Computed values

Compound & Space group & Case & Theory & Remark & Result \\
\hline
free pair of neutral niobium and rhenium atoms & - & lowest electronic state found, relative to the separate atoms & scalar-relativistic LDA & not checked against measurements & pair potential V(r) at r = 0.35 Å 10287.8 eV; pair potential V(r) at r = 0.4 Å 7054.6 eV; pair potential V(r) at r = 0.45 Å 4936.8 eV; pair potential V(r) at r = 0.5 Å 3476.8 eV; pair potential V(r) at r = 0.6 Å 1839.3 eV; pair potential V(r) at r = 0.7 Å 1048.9 eV \\
Ruddlesden-Popper phase Sr$_4$Ti$_3$O$_{10}$ & - & (001) film at +0.5% biaxial strain, space group I4/mmm, the ideal Ruddlesden-Popper cell's axes a ≤ b & PBEsol on r²SCAN+rVV10 geometries & not checked against measurements & mean Z*$_{aa}$(O) -3.11 e; average Z*$_{bb}$(O) -3.11 e; mean cc component of the Born effective charge tensor of O -2.94 e \\
gas-phase ligand exchange between NbF$_5$ and TiCl$_4$ to form NbClF$_4$ and TiCl$_3$F & - & - & ωB97X-D3(BJ) & - & ΔS of reaction at 1 bar and 298 K 20.1 J/(mol K); zero-point energy correction to the reaction enthalpy 0.2 kJ/mol \\
cubic gallium(III) arsenide & - & Sb substitutional on Ga, charge +2, atom: As with 3 Ga at 2.50 Å and 1 Sb at 2.62 Å, 2.6 Å from the defect & PBEsol ΔSCF on r²SCAN geometries & such values missed their lab check; one k-point can split like atoms by about 0.3 eV; less sure, as charge may have moved towards the hole & As 3d core-level binding energy shift from the defect-free crystal 0.91 eV \\
the Si vacancy on Os/Si-terminated CsCl-type OsSi(110) & - & ideal cut & r2SCAN & not checked against measurements; this ideal face wouldn't be stable in equilibrium; uses lower magnetic states in which it wasn't relaxed & Vineyard attempt frequency along [001] 2.6 THz; imaginary frequency of the transition state for diffusion along [001] (absolute value) 3.1 THz \\
single-layer WSe$_2$ capped with one H-WSTe layer (Te-W-S, S outermost) in AbA-CaC stacking order & - & sites lettered from the bottom, anions in capitals, strained to a common lattice & r²SCAN+rVV10 & not checked against measurements & VBM at Γ relative to the vacuum level above -5.946 eV; fraction of the VBM state localized on layer 1 from the bottom 2 %; fraction of the VBM state localized on layer 2 from the bottom 98 %; CBM at K vs. vacuum (top surface) -5.124 eV; proportion of the conduction-band-edge state localised in layer 1 from the bottom 100 %; proportion of the conduction-band-edge state localised in layer 2 from the bottom 0.00 % \\
the sublimation 1/2 Al2(C7H13N2)2(Me)4(s) → AlC9H19N2(g) (C7H13N2 has SMILES CC(C)[N-]C1=NCCC1) & - & molecular crystal, space group P21/c, 2 formula units per primitive cell & rev-vdW-DF2 & this method missed its lab check on differences between like compounds & ZPE correction to the sublimation energy -8.9 kJ/mol \\
reaction 1/2 [Cu(iPr-amd)]2(g) + 7/2 [Al(CH3)2Cl]2(g) + 7/2 H2(g) → CuAl2(s) + Al(iPr-amd)(CH3)2(g) + 4 Al(CH3)3(g) + 7 HCl(g) & - & iPr-amd: N,N'-diisopropylacetamidinate & RPBE//rev-vdW-DF2 & this method missed its lab check, putting depositions too far uphill & ΔE$_{el}$ for the reaction 8.98 eV; reaction free energy at 200 °C with each gas at 1 bar 5.06 eV; reaction free energy at 300 °C with each gas at 1 bar 4.29 eV; reaction free energy at 400 °C with each gas at 1 bar 3.54 eV \\
gaseous ReOCl3 & - & name: trichlorooxorhenium & ωB97X-D3(BJ) & - & zero point energy (ZPE) 0.190 eV; lowest harmonic frequency 73 cm-1; max. harmonic vib. freq. 1078 cm-1 \\
calcium difluoride (CaF$_2$) & Fm$\bar{3}$m & As substitutional on F & HSE06 & - & nearest-neighbor As-F distance (charge state +6) 1.72 Å; off-centre displacement of the As atom at charge +6 0.00 Å; nearest-neighbor As-F distance (charge state +4) 1.83 Å; off-centre displacement of the As atom at charge +4 1.81 Å; nearest-neighbor As-F distance (charge state +3) 1.89 Å; off-centre displacement of the As atom at charge +3 1.91 Å \\
free pair of neutral krypton and indium atoms & - & lowest electronic state found, classical scattering by the repulsive part of the potential, by centre-of-mass energy & scalar-relativistic r²SCAN & not checked against measurements & σ$_m$ at 100 eV 5.10 Å²; σ$_m$ at 300 eV 3.15 Å²; σ$_m$ at 1000 eV 1.77 Å²; σ$_m$ at 3000 eV 0.919 Å² \\
3-layer WSe$_2$ nanosheet with mirror-symmetric AbA–BcB–AbA stacking & - & sites lettered from the bottom, anions in capitals, in an applied vertical field D/ε0, positive upward, atoms held fixed, steps are vacuum above minus below, without the applied field's own drop & r²SCAN+rVV10 & not checked against measurements & electrostatic potential step at D/ε$_0$ = 2 V/nm 3335.4 mV \\
P(SH)$_2$⁻ + SH channel of dissociative attachment to P(SH)$_3$ in the gas phase & - & - & PBE0-D3(BJ)//ωB97X-D3(BJ) & not checked against measurements & 0 K thermochemical limit for the reaction 0.95 eV \\
N vacancy in TiN(111)/a-HfO$_2$/TiN(111) with Δn_O = +5.2 nm⁻² & - & 3.6 Å inside the electrode from interface 1, at a site bonded to 6 Ti, 8.6×10¹³ per cm² & r2SCAN & one site in one model & shortest distance between Ti atoms across the vacancy 3.08 Å \\
freestanding anatase-phase (I41/amd) TiO$_2$ nanosheet with (101) faces and 4 cation layers & - & at -2% biaxial strain, bare & HSE06 on r²SCAN+rVV10 geometries & this method missed its lab check; the k-mesh can miss a band edge & bulk-referenced ionization potential (average of the two surfaces) 8.38 eV \\
elemental silicon-I & - & interstitial F atom, charge +1, C2 symmetry, atom: the defect's F, with 2 Si as neighbours & r2SCAN & - & ∠(Si–F–Si) 173 degrees \\